First-principles data

crystal & space group & case & theory & remark & magnetic moment [μ_B/atom] \\
\hline
RbNaRhF$_{6}$ (rubidium sodium rhodium fluoride) & P312, #149 & - & PBEsol & - & 0.11 \\
Sc$_{3}$Hf$_{2}$TaCo$_{6}$ intermetallic & Cmmm, #65 & constrained to the Sc$_{3}$Hf$_{2}$TaIr$_{6}$ lattice & PBEsol & - & 0.08 \\
MnAgIn$_{2}$Te$_{4}$ (manganese silver indium telluride) & I-42m, #121 & - & GAM & - & 0.58 \\
Fe$_{3}$Co$_{3}$Ni intermetallic & I4mm, #107 & (110) in-plane biaxial strain of -1.2% & PBEsol & - & 1.79 \\
Fe$_{3}$Zn intermetallic & Fm-3m, #225 & - & HSE06 & - & 2.06 \\
Ti$_{2}$WCr$_{3}$ intermetallic & P4/mmm, #123 & - & PBEsol+SOC & - & 0.24 \\
TlCrF6 & R-3 & - & r2SCAN & - & 0.38 \\
Fe$_{3}$AlSn$_{2}$ intermetallic & P6/mmm, #191 & - & AM05+SOC & - & 0.82 \\
NiFe$_{3}$O$_{6}$ (nickel iron oxide) & Cmmm, #65 & [001] axis strained by -4.5%, remaining dimensions unchanged & AM05 & - & 0.36 \\
Nb$_{3}$CrN$_{3}$ (niobium chromium nitride) & Immm, #71 & - & LDA & - & 0.00 \\
C30H15IN9 & P1 & at 1 GPa & vdW-DF2 & doubtful: the cell isn't fully relaxed & 0.01 \\
C6H18Cr2N12 & R-3 & - & PBEsol+SOC & - & 0.16 \\